rev-vdW-DF2 on r2SCAN+rVV10 geometries run on organosilicate glass (SiCOH) with CH3/Si = 1 (Si22C22O33H66 model), one Xe atom, at one cell's lowest site, centred 2.68 Å from the nearest atom of the undisturbed glass, closest contact Xe to H 3.07 Å (remark: not checked against measurements; the glass is a bond-switching model) finished: incorporation energy E_inc (free-gas reference, negative means bound) = -0.28 eV
rev-vdW-DF2 run on CH2NHC(ads) → CHNHC(ads) + H(ads) on the Ru(10-11) surface (remark: this method missed its lab check) finished: activation barrier relative to the adsorbed reactant = 0.38 eV
HSE06-D3//r2SCAN+rVV10 run on SiMe3Cl adsorbed on GaN(0001), with OH on three in four of the top Ga atoms and H2O on the rest, coverage 0.95 per nm², intact (remark: not checked against measurements; the slab has an unscreened polarization field; the surface is metastable, as it has a lower form; at best metastable, as a reacted form is lower in r2SCAN+rVV10) finished: E_slab+ads − E_slab − E_ads,free = -0.48 eV
r2SCAN on HSE06 geometries run on wurtzite zinc oxide (space group P6_3mc, No. 186), H in an interstitial position paired with Zn-site Cu, charge +1, spin 1/2, about Cs symmetry finished: sum of Cu atomic spin populations = 0.60 electrons, sum of H atomic spin populations = -0.01 electrons, sum of O atomic spin populations = 0.38 electrons, sum of Zn atomic spin populations = 0.03 electrons
DD-r2SCAN run on diamond cubic silicon, Ni in an interstitial position paired with a substitutional S impurity, net spin 0 μB at charge +2 and 1 μB at charge +1 (remark: such values missed their lab check) finished: vertical emission energy for radiative electron capture at charge state +2 = 0.66 eV, E_opt (vertical), electron photoionization to the conduction band from charge +1 = 0.83 eV, vertical luminescence energy for valence-band hole capture, initial defect charge +1 = 0.32 eV, vertical optical transition energy for hole ionization at q = +2 = 0.49 eV
ωB97X-D3(BJ) run on gaseous SiMe2(SMe)⁻, singlet, anion of: (methanethiolato)dimethylsilicon finished: ZPE correction = 3.040 eV
r2SCAN run on Cl occupying the oxygen site in a-InGaZnO4, at an O site originally bonded to Ga at 1.83 Å, In at 2.11 Å, In at 2.18 Å, In at 2.27 Å, Fermi level at the conduction band minimum, against ½Cl2 and ½O2 (remark: a learned potential made the glass; not checked against measurements; one site in one model; a lower form of another sort isn't counted) finished: charged-state formation energy (q = +1) = 2.70 eV
HSE06 (relaxed in HSE06) run on O-vacancy defect in a-In-Ga-Zn-O of metal composition In:Ga:Zn = 5:1:3 (atomic), mean over sites (remark: a learned potential made the glass; not checked against measurements) finished: Ea,min (single vacancy hop, q = +2) = 0.66 eV
HSE06 run on rutile tin dioxide, Sn monovacancy paired with O-site F, charge -2, spin 1/2, about C1 symmetry, nucleus: F with 2 Sn at 2.05 to 2.07 Å, part of the defect, 4.54 Å from the atom with the most spin finished: spin density integrated over the atom's Voronoi cell = 0.000 electrons
RPBE//r2SCAN+rVV10 run on clean Si(001)-(2×1) with a top layer of Ge, reaction PH3(g) → PH2* + H* (dissociative adsorption) at the two atoms of one dimer (bare Ge and bare Ge), 2.36 nm² cell (remark: not checked against measurements) finished: adsorption energy before reaction (negative if bound) = -0.43 eV, E_rxn (product vs. separated reactants) = -0.88 eV
r2SCAN run on copper (space group Fm-3m, No. 225), B_i-O_i defect pair, 108-site supercell, 4.26 Å apart, sharing no host neighbours, B beside 6 Cu, O beside 6 Cu finished: change in relaxation volume upon pair formation = -0.4 Å³, largest shift in position of any host atom = 0.23 Å, B Bader charge = -0.24 e, shortest B-Cu interatomic distance = 1.93 Å, O Bader charge = -1.14 e, shortest O-Cu interatomic distance = 1.97 Å
ωB97M-V//r2SCAN+rVV10 run on SiOCH model surface of methylated a-SiO2 (2.8 Si-CH3/nm², 1.4 OH/nm²), NH3 adsorbed on a full inhibitor layer of acetic acid (bound by AcOH + OH* → C2H3O2* + H2O; 0.7 per nm²), 1.45 nm² cell (remark: r2SCAN+rVV10 missed its lab check on layers' densities and losses; one patch of a glass that a learned potential made; the slab may have a lower form) finished: molecular adsorption energy (negative if bound) = -0.31 eV
ωB97M-V//ωB97X-D3(BJ) run on ionizing electron–Si(SiH3)F3 collision in the gas phase that yields the SiF3 cation, a neutral SiH3 fragment and 2 free electrons (remark: not checked against measurements) finished: thermodynamic threshold (T = 0 K) = 12.60 eV
HSE06 at r2SCAN's lattice run on θ-alumina, Al-site Si paired with Al-site Hf, charge 0, Cs symmetry, atom: the defect's Si, with 4 O as neighbours finished: highest local vibrational mode (LVM) frequency with only this atom allowed to move = 532 cm-1
r2SCAN+rVV10 run on bare, unpassivated (100) MgO, C atom (bonded to 3 H and O) of intact adsorbed MeOH, coverage 0.71 per nm² finished: shortest C–H bond length = 1.09 Å, largest bonded C–H distance = 1.10 Å, C–O bond length = 1.42 Å, height above the topmost non-hydrogen atom of the adsorbate-free surface = 3.1 Å
r2SCAN run on In-Ga-Zn oxide (amorphous, 1:1:2 metal atomic ratio), O atom (bonded to 1 In, 1 Ga and 2 Zn at 1.91 to 2.15 Å) (the higher in coupling of 2 such), defect-free, quenched sample 4 (remark: such values missed their lab check; a learned potential made the glass) finished: ¹⁷O NMR quadrupolar coupling parameter C_Q = 2.45 MHz, ηQ = 0.76
r2SCAN with HSE06 band edges run on alpha-quartz germanium dioxide, Ge-site As (remark: this method missed its lab check) finished: max. stable charge state q = 1 e, lowest stable charge state = -1 e
r2SCAN+rVV10 run on P42/nmc tetragonal Hf0.5Zr0.5O2, Ga on 6.25% of cation sites, compensating O vacancies on 1.56% of O sites, clamped to the polar phase's (111) plane at +2% biaxial strain, in its own lowest orientation, one quasi-random Hf15Zr15Ga2O63 cell (remark: the tetragonal cell is distorted, and is tetragonal only on average) finished: Z*(Ga), mean = 3.28 e, Z*(Hf), mean = 5.18 e, Z*(Zr), mean = 5.33 e, Z*(O), mean = -2.61 e
B3LYP-D4/C-PCM with 12 explicit outer waters run on doubly charged C4H4O5 anion in the aqueous phase, singlet, protonated at alcohol O; ligand, in any protonation state: L-malate finished: mean number of H-bonds donated by the solute to the outer waters = 0.0, ⟨nHB⟩ accepted from outer-shell waters = 8.7
harmonic transition-state theory on optB88-vdW//rev-vdW-DF2 run on elementary step Al(N(CH3)2)2* + CuCl* → Al(N(CH3)2)2Cl* + Cu* on the Al termination of θ-CuAl2(001) (remark: the same calculation in rev-vdW-DF2 missed its lab check on barriers; the barrier may be too low, as DFT didn't follow the whole path) finished: log10 k_fwd (s⁻¹ per site, unit coverages) at 200 °C = 7.2, log10 k_fwd (s⁻¹ per site, unit coverages) at 300 °C = 8.4, log10 k_fwd (s⁻¹ per site, unit coverages) at 400 °C = 9.2
RPBE run on normal Si–Si bond in the vicinity of the Si0.5Ge0.5(001)/SiO2 interface (Si0.5Ge0.5 at the in-plane lattice constant of Si), 1.6 Å into the Si0.5Ge0.5 from interface 1, total charge 0, reaction: Si-Si + H2 → Si-H + H-Si (remark: one path at one site in one model; the reactants have a lower arrangement; not checked against measurements) finished: energy change from the isolated neutral site and gaseous H2 to the initial state = 1.07 eV
r2SCAN-D4//ωB97X-D3(BJ) run on F⁻ + SO2⁺ ion-pair channel of gas-phase SO2F under electron impact (remark: not checked against measurements) finished: thermodynamic threshold (T = 0 K) = 10.89 eV
PBE0-D3(BJ) run on gas-phase reaction PH2(OH) → PH + H2O finished: modulus of the imaginary harmonic frequency of the transition structure = 1409 cm-1, P-H distance of the breaking bond at the TS = 1.623 Å, P-O distance of the breaking bond at the TS = 1.949 Å, RTS(O-H) for bond formation = 1.179 Å
harmonic transition-state theory on RPBE//rev-vdW-DF2 run on CHCHC* → CHC* + CH* on Ir(211) finished: log10 kf(200 °C) in s⁻¹ = -1.6, log10 kf(300 °C) in s⁻¹ = 1.0, log10 kf(400 °C) in s⁻¹ = 2.8, log10 kb (s⁻¹ per site, unit coverages) at 300 °C = -1.1
rev-vdW-DF2 on r2SCAN+rVV10 geometries run on one W atom on free-standing monolayer 1H-MoS2 with O in place of one S of the upper face (remark: the same calculation in r2SCAN+rVV10 missed its lab check; the atom pulls one of the sheet's from its place) finished: energy at the penetration transition state, referenced to the free atom = -1.17 eV, transition-state energy for passing through the sheet, relative to an adatom on the pristine sheet = 0.96 eV
ωB97M-V/C-PCM//B3LYP-D4 run on Ge–Ge bond oxidation in Ge(GeH3)(OH)2-GeH3 (a germanium cluster model) by HOCl in aqueous solution, 3 further explicit waters, etchant at 1 mol/L, multistep oxidation (remark: this method missed its lab check; the change with temperature is unreliable; B3LYP-D4 and ωB97M-V disagree, so the saddle may be misplaced; ωB97M-V's barriers for Ge and SiGe are far above those from measured etch rates) finished: per-bond log10 TST rate (rate in s⁻¹) for 1 M etchant at T = 80 °C = -4.3
CCSD(T)//PBE0-D3(BJ) run on gas-phase reaction TiCl3(Me-amd) → TiCl3 + Me-amd, Me-amd: N,N'-dimethylacetamidinato (remark: not checked against measurements; the program warned about an electronic state) finished: BDE at 298 K = 380.1 kJ/mol
PBE0-D3(BJ)/SMD//B3LYP-D4 run on reaction Ga(OH)2(H2O)-PH2 + CH3COOH (aq, Ga-P cleavage, GaP cluster model), 3 further explicit waters, etchant at 1 mol/L, a path on which the metal first binds the new group (remark: this method missed its lab check; includes the metal's uptake of water; the metal may hold too few waters) finished: Gibbs free energy of the reactant complex relative to the separated reactants at 25 °C = -21.3 kJ/mol, free energy of the Ga–O bond-forming transition state TS1 relative to the isolated reactants at 25 °C = 21.0 kJ/mol, Gibbs free energy of the first intermediate (bond intact, new non-water ligand on the metal) relative to the separated reactants at 25 °C = -27.4 kJ/mol, Gibbs free energy of the second transition state (H transfer) relative to the separated reactants at 25 °C = 32.5 kJ/mol, relative free energy of the bond-intact second intermediate bearing a new non-aqua ligand on the metal (25 °C, sum of isolated reactants set to zero) = -2.7 kJ/mol, ΔG of the product complex vs. separated reactants (25 °C) = -18.5 kJ/mol
r2SCAN run on amorphous Ga-Zn oxide (Ga:Zn = 1:2), O atom (bonded to 1 Ga and 3 Zn; 3.65 Å from the defect) at an O vacancy holding one H (charge +1; as H on metal; the missing O was bonded to 4 Zn; nearest metals Zn at 1.8 Å, Zn at 2.0 Å, Zn at 2.5 Å, Zn at 3.0 Å and Ga at 3.0 Å) (remark: not checked against measurements; a learned potential made the glass; without the cell's charged background, about 0.2 eV higher per unit of positive charge; with the core hole its sign may differ) finished: initial-state O 1s core-level shift (CLS) from the mean O binding energy in the defect-free film = 0.40 eV, change in the atom's initial-state O 1s binding energy on introducing the defect = -0.06 eV
RPBE on rescaled r2SCAN geometries run on gold (space group Fm-3m, No. 225), suspended (111)-oriented film, 1.91 nm in thickness,, 8 atomic layers (remark: this method missed its lab check on elements' work functions) finished: WF = 4.97 eV
ωB97M-V//ωB97X-D3(BJ) run on product complex for the gas-phase ligand-exchange reaction Ti(CH3)Cl3 + BH3 → TiHCl3 + BH2CH3, singlet (remark: not checked against measurements) finished: H_rel (298 K, separated reactants as zero) = -152.8 kJ/mol
LC-ωPBE-D3(BJ)/SMD//B3LYP-D4 run on H3O⁺-mediated In–O bond hydrolysis in InF2(H2O)–OIn(OH)2(H2O) (In2O3 cluster model) in aqueous solution, 3 further explicit waters, etchant at 1 mol/L, hydrolysis (remark: this method missed its lab check; the change with temperature is unreliable; the metal has fewer neighbors than in many solids, so may react far more easily than its film; the metal may hold too few waters; ωB97M-V's barriers on metals are below measured ones; forms with a further bridge, which can be much lower, were left out) finished: per-bond log10 TST rate (rate in s⁻¹) for 1 M etchant at T = 80 °C = 5.4, per-bond log10 TST rate (rate in s⁻¹) for 1 M etchant at T = 160 °C = 6.6